Calculated properties

| compound | symmetry | system | theory | remark | heat of formation [eV atom⁻¹] |
|---|---|---|---|---|---|
| Ga3B3As4P2 | P3m1 | - | DFT-LDA | doubtful: it includes the strain energy of another functional's geometry | -0.06 |
| CoInNi4 | Pm | - | r2SCAN meta-GGA | - | 0.12 |
| SnGeSSe3 | P21/m | - | DFT-LDA | doubtful: it includes the strain energy of another functional's geometry | -0.27 |
| Cd2Ga2O5 | R3m | - | HSE06 hybrid DFT | - | -1.42 |
| Mg3ErTe4 | Cmmm | - | DFT (PBEsol) | - | -1.00 |
| PdNi2AgIn2 | Cmmm | - | WC | doubtful: it includes the strain energy of another functional's geometry | -0.06 |
| HoCo3B2 | P6/mmm | - | MACE-MPA-0 (machine-learned potential) | - | -0.51 |
| LaAu2ZnSn | P4/nmm | - | optB88-vdW | doubtful: it includes the strain energy of another functional's geometry | -0.54 |
| ordered Cd0.25Zn0.5Hg0.25Se0.75Te0.25 | Cm | ordered Cm structure with 50% unlike-atom pairs | HSE06 hybrid DFT | - | -0.62 |
| Na4Y2ScInS8 | C2/m | - | MACE-MPA-0 (machine-learned potential) | - | -1.57 |
| CoPt4Zn | P4/mmm | - | rVV10 | - | -0.22 |
| NiAu2AgIn2 | R3m | - | PET-OMat-S (machine-learned potential) | - | 0.00 |